Calculated properties

With r²SCAN+rVV10, we obtain for a ferroelectric Pca2_1 Hf0.5Zr0.5O2(001) film sandwiched between Ir(110) electrodes under short-circuit conditions (tFE = 8 cation layers, ordered cations, fcc-Ir strained to the FE lattice, abrupt monodomain model, P vs. cubic fluorite, layer 1 at the interface P points away from) (remark: not checked against measurements) a mean cation Bader charge in cation plane 1 of 2.60 e, a mean cation Bader charge in cation plane 2 of 2.67 e, a mean cation Bader charge in cation plane 3 of 2.67 e, a mean cation Bader charge in cation plane 4 of 2.67 e, a mean cation Bader charge in cation plane 5 of 2.67 e and a mean cation Bader charge in cation plane 6 of 2.67 e.
Calculations on an In atom (neighbours O at 2.03, 2.14, 2.18, 2.23, 2.26 and 2.55 Å; nearest metal Ga at 2.86 Å; 4.3 Å from the defect) at an O vacancy (charge +1; the missing O was bonded to 2 Ga and 1 Zn; nearest metals Ga at 1.5 Å, Ga at 1.8 Å, Zn at 2.0 Å, In at 3.2 Å and Zn at 3.2 Å) in a-InGaZnO (In:Ga:Zn = 1:1:2) with LAK on r²SCAN geometries (remark: a learned potential made the glass; the structure isn't a minimum in HSE06; this form is never the stable one in HSE06) yield a net s spin on the atom (in its PAW sphere) of 0.002 electrons, a net p spin on the atom (in its PAW sphere) of 0.000 electrons and a net d spin on the atom (in its PAW sphere) of 0.001 electrons.